Simulation summary

When H incorporated on the O sublattice (H_O) (site 1 of 3) in θ-Al2O3 (dopant: H, 4.17%) is calculated with HSE06, the a-axis lattice constant is 11.81 Å, the unit-cell edge length b is 2.904 Å, the c is 5.672 Å, the avg. dopant–NN distance (3 neighbors) is 1.901 Å and the volumetric strain based on volume per atom is 0.817 %.

When Zr6AgGa (Pm-3) is calculated with r2SCAN, the volume per atom is 21.0 Å3/atom.